Within DFT (PBE), Na5KO3 [P21/m] is found to have a G-modulus of 18 GPa and a Young's modulus of 43 GPa. Within DFT (r2SCAN), lanthanum oxide iodide [P4/nmm] is found to have a G-modulus of 17 GPa and a Young's modulus of 41 GPa. Within DFT (r2SCAN), RhAsSe [Pca21] is found to have a G-modulus of 91 GPa and a Young's modulus of 225 GPa. Within r²SCAN+rVV10, Bi3HgMg2Rb3 [Cmme] is found to have a G-modulus of 9 GPa and a Young's modulus of 24 GPa. Within DFT (r2SCAN), LiGdSe2 [R-3m] is found to have a G-modulus of 25 GPa and a Young's modulus of 63 GPa. FeCrCeB6 [Imm2] was studied in DFT (r2SCAN), where its G-modulus equals 192 GPa and its Young's modulus equals 440 GPa. Within DFT (r2SCAN), L12 Au3Cu is found to have a G-modulus of 28 GPa and a Young's modulus of 79 GPa. Within DFT (r2SCAN), Au4Rb5O8F [Pmmm] is found to have a G-modulus of 25 GPa and a Young's modulus of 64 GPa. YNi2Al3 [P6/mmm] was studied in DFT (r2SCAN), where its G-modulus equals 84 GPa and its Young's modulus equals 206 GPa. Within r²SCAN+U, monoclinic strontium cobalt tungstate is found to have a G-modulus of 65 GPa and a Young's modulus of 170 GPa. UAgCaCl6 [P-3] was studied in r²SCAN+rVV10, where its G-modulus equals 19 GPa and its Young's modulus equals 51 GPa. Within DFT (r2SCAN), L21 InAu2Sc is found to have a G-modulus of 25 GPa and a Young's modulus of 71 GPa. Within DFT (PBE), Ti3NiS6 [R-3] is found to have a G-modulus of 46.6 GPa and a Young's modulus of 115 GPa. lead(II) metasilicate [R-3] was studied in r²SCAN+rVV10, where its G-modulus equals 38 GPa and its Young's modulus equals 92 GPa. In experiments on PbSiO3 (amorphous), the Young's modulus is 44.08 GPa. Within DFT (r2SCAN), BeZr2N [Cmcm] is found to have a G-modulus of 99.3 GPa and a Young's modulus of 248 GPa. In4Rb2O7 [P-31m] was studied in DFT (r2SCAN), where its G-modulus equals 42 GPa and its Young's modulus equals 111 GPa. Within DFT (r2SCAN), Th3Ge2 [P4/mbm] is found to have a G-modulus of 46 GPa and a Young's modulus of 118 GPa. Within DFT (r2SCAN), Al2CoFe [I4/mmm] is found to have a G-modulus of 110.8 GPa and a Young's modulus of 269 GPa. SnNaCsO3 [Cmcm] was studied in DFT (r2SCAN), where its G-modulus equals 20 GPa and its Young's modulus equals 55 GPa. Within DFT (r2SCAN), ZnBaSi [P63/mmc] is found to have a G-modulus of 35 GPa and a Young's modulus of 84 GPa. Within DFT (r2SCAN), CuAgK2O4 [Amm2] is found to have a G-modulus of 17 GPa and a Young's modulus of 45 GPa. Within DFT (PBE), PdMgF6 [R-3] is found to have a G-modulus of 28 GPa and a Young's modulus of 63 GPa. Within DFT (r2SCAN), Ga2Pt2Cs [I4/mmm] is found to have a G-modulus of 6 GPa and a Young's modulus of 16 GPa. Within DFT (PBE), Mg5Ga2 [Ibam] is found to have a G-modulus of 23 GPa and a Young's modulus of 58 GPa.